formula; symmetry; system; functional; remark; result
bare W(110); -; Si atom (bonded to N and 3 C) of intact adsorbed SiMe3(NEt2), coverage 0.88 per nm²; r²SCAN ΔSCF on r²SCAN+rVV10 geometries; not checked against measurements; initial-state part of the Si 2p3/2 shift (relative to Si bonded to N and 3 C in gaseous SiMe3(NEt2), after adding the adsorbate-free surface's work function) 2.21 eV
one adsorbed Au atom on the bare (110) surface of InP; -; -; DFT (PBEsol); "the same calculation in r2SCAN+rVV10 missed its lab check on metal adatoms; the program warned about an electronic state"; ΔE_ads from the free atom (negative = exothermic) -2.597 eV
Si dangling bond backed by two O and one Si near the SiO2/Si(001) interface (model 2); -; 0.9 Å into the amorphous SiO2 from interface 1, total charge 0, reaction: Si-H + NH3 → Si-NH2 + H2; r2SCAN meta-GGA; "one path at one site in one model; not checked against measurements"; "activation barrier in the forward direction 1.22 eV; activation energy for the reverse reaction, Ea,r 0.77 eV; reaction energy (negative = exothermic) 0.46 eV"
TaI/Al-terminated Al3Ta(110) with an C precoverage of 9.3 nm⁻²; -; supercell area of 1.4 nm²; rev-vdW-DF2; "the surface itself rearranges; the layer rearranges into a lower form than its reference; the layer has a lower arrangement that the search missed; the search may have missed a lower arrangement of the layer; may include a further rebuilding of the surface"; "sum of net atomic Bader charges over the adsorbate 0.94 e; adsorption-induced work function change 0.06 eV; highest harmonic vibrational frequency of the adsorbate 194 1/cm"
CH2C(O)CHC(C)O(ads) → CH2C(O)CHCO(ads) + C(ads) on Rh(100); -; -; RPBE//rev-vdW-DF2; not checked against measurements; reaction energy at infinite separation of the adsorbed species -0.67 eV
aqueous cleavage of the Zn-O bond of Zn(OH)(H2O)2-OZn(OH)(H2O)2 (a cluster model of an oxide of In, Ga, Zn or Sn, such as IGZO or ITO) by water (helped by NH3); -; hydrolysis in 1 M etchant with 3 extra explicit solvent waters; PBE0-D3(BJ)/SMD//B3LYP-D4; "this method missed its lab check; the change with temperature is unreliable; the metal has fewer neighbors than in many solids, so may react far more easily than its film; the metal may hold too few waters; ωB97M-V's barriers on metals are below measured ones; forms with a further bridge, which can be much lower, were left out"; log10 of the per-bond transition state theory rate in s⁻¹ at 80 °C in 1 M etchant 3.4
amorphous Ga2O3; -; O atom (bonded to 3 Ga at 1.82 to 1.93 Å), defect-free, quenched sample 6; HSE06 on r²SCAN geometries; "such values missed their lab check; a learned potential made the glass"; C_Q(¹⁷O) 6.31 MHz
pristine GaAs (110) facet; -; Si atom (bonded to 4 O) of intact adsorbed Si(OEt)4, 0.74 nm⁻² coverage; r²SCAN ΔSCF on r²SCAN+rVV10 geometries; not checked against measurements; "core-level Si 2p3/2 binding-energy shift (relative to Si bonded to 4 O in gaseous Si(OEt)4) 0.82 eV; initial-state part of the Si 2p3/2 shift (relative to Si bonded to 4 O in gaseous Si(OEt)4) 2.27 eV; final-state (screening) part of the Si 2p3/2 shift (relative to Si bonded to 4 O in gaseous Si(OEt)4) -1.45 eV"
bulk SrF2; Fm-3m; etch reaction SrF2(s) + CO(g) → SrF2(CO)(g); ωB97M-V//r²SCAN+rVV10; only r2SCAN+rVV10 has a lab check's verdict; overall reaction energy, normalized per atom removed 4.36 eV
zinc telluride; -; C substituting for Te, charge state -2, free-carrier scattering neglected, defect concentration 1 × 10²⁰ cm⁻³; r²SCAN + T-matrix and Boltzmann transport; "this method missed its lab check on dopants that give free carriers; the defect's scattering is probably a little low"; phonon thermal conductivity at room temperature with defect-induced force-constant changes but no mass difference 12.5 W/m-K
reaction Al(CH3CH(CH2)CH3)3* → Al(CH3CH(CH2)CH3)2* + CH3CH(CH2)CH3* on Al-terminated RuAl(100) precovered with 6.2 CO per nm²; -; supercell area of 1.61 nm²; r²SCAN+rVV10//rev-vdW-DF2; "the same calculation in rev-vdW-DF2 missed its lab check on clean surfaces' barriers; the layer rearranges into a higher form than its reference, and a lower one may exist; an adsorbed state may be short-lived; the barrier may be far too high, as the path may not begin at the reactant's lowest pose; only an estimate, as no saddle converged"; activation energy (Ea) relative to the adsorbed reactant state 1.35 eV
N adsorbed on clean Nb(110), coverage 4.3 nm⁻²; -; reaction NH3(g) → N(surface) + 3/2 H2(g), 0.92 nm² supercell; RPBE//r²SCAN+rVV10; r2SCAN+rVV10 missed its lab check; average reaction energy from zero to this coverage -1.40 eV
hydroxylated (0001) surface of α-Al2O3 with a bridging OH density of 15.3 nm⁻²; -; reaction Ni(CO)4 → Ni(CO)3* + CO (neutral ligand's displacement), 1.37 nm² supercell; transition-state theory on r²SCAN+rVV10; not checked against measurements; "log10 k (s⁻¹) for barrier crossing from the adsorbed state, 300 °C 4.5; log10 k (s⁻¹) for barrier crossing from the adsorbed state, 400 °C 5.9"
p(2×2)-reconstructed Si(100) slab (initially adsorbate-free, tilted dimers) with Br added at a surface density of 6.8 nm⁻²; -; recoil ejection of SiBr from the surface, outward momentum normal to the surface imparted to the entire SiBr moiety, attached via 3 Si–Si bonds with its Si lying 2.10 Å beneath the topmost atom, 1.18 nm² simulation cell, 0 K; r2SCAN meta-GGA; this method missed its lab check on differences between elements' cohesive energies; energy to remove a neutral SiBr fragment to infinity without any relaxation 6.22 eV
adsorbate-free Ti(0001) surface; -; ordered monolayer of the amine C8H19N (R-NH2 → RNH2*, R = octyl); BEEF-vdW on rev-vdW-DF2 geometries; "this kind of calculation missed its lab check; r2SCAN+rVV10's magnetism here may be an artefact; at one density or more, without spin, though the layer may be magnetic"; molecular areal density of lowest energy per molecule (candidates 3.85, 4.49 and 5.39) 4.49 molecules/nm²
gallium(III) phosphide; -; Li substituting for Ga, charge -2, atom: P with 3 Ga at 2.31 Å and 1 Li at 2.35 Å, 2.3 Å from the defect; r²SCAN ΔSCF; "such values missed their lab check, which had only other elements; one k-point can split like atoms by about 0.3 eV"; "ΔEB(P 2p) relative to the perfect crystal -1.32 eV; P 2p initial-state CLS vs. defect-free bulk -1.40 eV; final-state contribution to the P 2p core-level shift relative to the perfect crystal 0.08 eV"
H2O(a) → OH(a) + H(a) on the Mo(321) surface with a preadsorbed bromine density of 7.2 atoms/nm²; -; supercell area of 1.11 nm²; harmonic transition-state theory on r²SCAN+rVV10//rev-vdW-DF2; the same calculation in rev-vdW-DF2 missed its lab check on clean surfaces' barriers; "log10 of the forward rate coefficient in s⁻¹ at 200 °C 8.3; log10 of the forward rate coefficient in s⁻¹ at 300 °C 9.1; log10 of the forward rate coefficient in s⁻¹ at 400 °C 9.6; log10 of the reverse reaction rate per site in s⁻¹ at unit coverages and 300 °C -3.1"
oxygen interstitial (O_i) in amorphous In-Ga oxide with In:Ga = 2:1; -; site where the defect resides as a peroxide in charge state 0, first O coordinated by In (2.18, 2.23, 2.26 Å), second O by In (2.17, 2.43, 2.56 Å); HSE06 (relaxed in HSE06); "a learned potential made the glass; not checked against measurements, and a related check on crystals missed; one site in one model"; ε(−2/0) − Ev 1.58 eV
SiO2 on GaN(1-100); -; "Ga atom (bonded to 3 N at 1.85 to 1.89 Å; 4.6 Å from the defect's centre; 1.2 Å into the GaN from the interface) at an N vacancy with added 2 H (charge +3; 0.3 Å into the amorphous SiO2 from the interface) in a stack"; HSE06 ΔSCF; "atoms' shifts narrowly missed their lab check; one small model of the interface; atoms move off their sites; the passivant doesn't stay bonded at the defect; a lower structure may be missing"; Ga 2p CLS vs. the mean BE in the defect-free GaN interior 2.38 eV
4H-silicon carbide; -; vanadium substituting for Si next to F at an interstitial site, 4H polytype, charge -2, spin 1, on the hexagonal site of Si, about Cs symmetry, nucleus: Si with 1 F at 1.86 Å and 4 C at 1.88 to 1.95 Å, 3.08 Å from the atom with the most spin, mean of 2 alike; r²SCAN on HSE06 geometries; -; atomic spin population (Voronoi partitioning) 0.012 electrons
bare Si0.5Ge0.5(100), with buckled dimers (p(2×2)); -; Ta atom (bonded to 5 Cl, and to Ge of the surface) of intact adsorbed TaCl5, coverage 0.82 per nm²; PBEsol ΔSCF on r²SCAN+rVV10 geometries; "not checked against measurements; one random arrangement of the alloy; partly dissociated, with a bond stretched by over 18%; less sure, as electrons probably drifted into a level that the hole pulls down; less sure for a transition metal in a compound"; ΔEB(Ta 4f7/2) relative to Ta bound to 5 Cl in TaCl5(g) -3.00 eV
Ga3AlP4; P-43m; interstitial Mn, an ordered alloy; r2SCAN meta-GGA; -; "Q_Bader(Mn), q = +2 0.95 e; Q_Bader(Mn), q = +1 0.74 e; Q_Bader(Mn), q = 0 0.61 e"
Ti2N; P42/mnm; La migration by the vacancy mechanism, on Ti's site, paired with a vacancy of Ti; r2SCAN meta-GGA; -; "magnetic moment of La at the transition state 0 μ_B; defect relaxation volume in the saddle-point configuration 11.3 Å3; d_min(La-N) at the TS 2.28 Å; d_min(La-Ti) at the TS 2.80 Å"
gas-phase reaction Ta(CH3O)2Cl3 + CH3OH → Ta(CH3O)3Cl2 + HCl; -; -; ωB97M-V//ωB97X-D3(BJ); -; "Eckart-barrier tunneling enhancement factor at the highest saddle point at 100 °C 1; Eckart-barrier tunneling enhancement factor at the highest saddle point at 200 °C 1; Eckart-barrier tunneling enhancement factor at the highest saddle point at 300 °C 1; Eckart-barrier tunneling enhancement factor at the highest saddle point at 400 °C 1"